r2SCAN gives the (110) surface of AuSn (Pnma) (9.9 Å film) (remark: doubtful) a D(E) averaged from about 0.2 eV below to about 0.2 eV above EF of 0.385 states/eV per atom.
PET-MAD-S 1.6 (machine-learned potential) predicts that a neutral La vacancy (site 4 of 5) in MgLa12In3 (P4/mmm) (32-atom cell, from the pure elements) has a formation energy E_f of 0.88 eV.
r2SCAN predicts that Ge substituting for Tl in NaMoTl2F6 (Fm-3m) (1 in 8) (remark: doubtful: the moment doesn't fit the electron count, so bands are partly filled on this k-mesh) has a total magnetization of the cell of 12.11 Bohr magnetons and a largest local spin magnetic moment μ_spin of 2.556 Bohr magnetons.
SOGGA11 gives BaZnCdGa₂ (C2) a D(E) averaged from about 0.4 eV below to about 0.4 eV above EF of 0.439 states/eV per atom.
SOGGA gives La₂RuRh₃Si₂P₂ (C2) a D(E) averaged from about 0.4 eV below to about 0.4 eV above EF of 0.511 states/eV per atom and an E_mix (ref. LaRu₂SiP and LaRh₂SiP, both I4mm) of -0.312 meV per atom.
r²SCAN+rVV10 predicts that a (1 0 0)-oriented surface of FePt₂Ni₆ (C2/m) (t_film = 7.7 Å) (remark: doubtful: it includes the strain energy of another functional's geometry) has a surface energy σ of 2.72 J m-2.
r2SCAN predicts that a (1 1 0)-oriented surface of Mg₅NiZn₄ (P4/mmm) (t_film = 4.5 Å) (remark: doubtful) has a D(E) averaged from about 0.2 eV below to about 0.2 eV above EF of 0.421 states/eV per atom.
SG4 predicts that a (1 0 0)-oriented surface of SrMgZnGe₂ (I4̄m2) (t_film = 8.8 Å) has a D(E) averaged from about 0.2 eV below to about 0.2 eV above EF of 0.340 states/eV per atom.
HSE06 gives a (1 0 1)-oriented surface of L10 VRh (t_film = 6.5 Å) a calculated energy band gap of 0.00 eV.
r2SCAN predicts that Mg₄Rh₅Zn (P4/mmm) has a D(E) averaged from about 0.2 eV below to about 0.2 eV above EF of 0.534 states/eV per atom.
v2-sregTM gives a (001) film of HfAg (about 13 Å thick) a D(E) averaged from about 0.2 eV below to about 0.2 eV above EF of 0.898 states/eV per atom.
r2SCAN predicts that HfPtPd2 (P4/mmm) has a calculated energy band gap of 0.00 eV.
HSE06 gives a sheet of HBiSe2O6 (remark: doubtful) a VBM depth below vacuum of 6.97 eV.
rev-vdW-DF2 gives a neutral Rh antisite on the Ge site (Rh_Ge) (5-fold site) in La₂Rh₄AlGe₃ (P4̄m2) (30-atom cell, μi = μi(pure element)) (remark: doubtful: it includes the strain energy of another functional's geometry) a formation energy E_f of 1.63 eV.
HSE06 predicts that O substituting for P (site 2 of 3) in GaAl5P6 (P31m) (1 in 18) has a calculated max. energy gap near EF of 1.467 eV and a calculated energy separation between the highest filled and lowest empty states of 0.000 eV.
r2SCAN predicts that a (1 0 0)-oriented surface of β-bismuth ferrite (Pnma) (t_film = 11.1 Å) (remark: not the ground state) has an electron affinity (EA) of 4.72 eV.
PET-MAD-S 1.6 (machine-learned potential) predicts that a neutral Xe interstitial (Xeᵢ) in BaCa₆Mg₂ (P4/mmm) (36-atom cell, μi = μi(pure element)) has a formation energy E_f of 2.29 eV.
PET-MAD-S 1.6 (machine-learned potential) predicts that Mg₆AuGa (I4/mmm) has an isotropic shear modulus μ (Hill approximation) of 14.29 GPa, a Young's modulus (Voigt–Reuss–Hill average) of 38.61 GPa, an elastic stiffness c11 of 87.31 GPa, an elastic stiffness c12 of 15.86 GPa, an elastic stiffness c13 of 44.94 GPa and an elastic stiffness c33 of 41.79 GPa.
WC gives HfAu₂Zn (Fm3̄m) a D(E) averaged from about 0.2 eV below to about 0.2 eV above EF of 0.414 states/eV per atom and a mean Fermi velocity ⟨vF⟩ of 7.205 10⁵ m/s.
r²SCAN+rVV10 predicts that a Si dopant on a Sn site (Si_Sn) (next to 3 Au and 1 Sb) in Au₂Sn₂Sb (Cmc2₁) (1 out of 12) (remark: doubtful: it includes the strain energy of another functional's geometry) has a substitution energy E_sub of 0.46 eV.
HSE06 predicts that a neutral vacancy on the Cd sublattice (V_Cd) (site 3 of 3) in Cd₃Ga₂GeO₈ (Cm) (supercell size: 28 atoms) has a calculated max. energy gap near EF of 0.775 eV, a calculated energy separation between the highest filled and lowest empty states of 0.742 eV, a total magnetization of the cell of 2 Bohr magnetons and a largest local spin magnetic moment μ_spin of 0.675 Bohr magnetons.
HSE06 gives a N dopant on an O site (N_O) (site 1 of 2) in CsK₂YbP₂O₈ (P3̄m1) (1 out of 16) (remark: 4f levels left out; 4f moments left out) a calculated max. energy gap near EF of 3.437 eV, a calculated energy separation between the highest filled and lowest empty states of 1.910 eV, a total magnetization of the cell of 1 Bohr magnetons and a largest local spin magnetic moment μ_spin of 0.553 Bohr magnetons.
PBEsol gives a (1 0 0)-oriented surface of HfZrAg (P4/nmm) (t_film = 7.7 Å) a D(E) averaged from about 0.2 eV below to about 0.2 eV above EF of 0.942 states/eV per atom.
r²SCAN+rVV10 predicts that a Li dopant on a W site (Li_W) in tetragonal tungsten trioxide (P4/ncc) (1 out of 8) (remark: doubtful: the moment doesn't fit the electron count, so bands are partly filled on this k-mesh) has a calculated max. energy gap near EF of 1.408 eV and a calculated energy separation between the highest filled and lowest empty states of 0.000 eV. Experiment gives undoped WO3 (monoclinic I (γ-WO3), P21/c) a band gap of 2.79 eV (powder, sheet-like crystals, mainly {002} facets).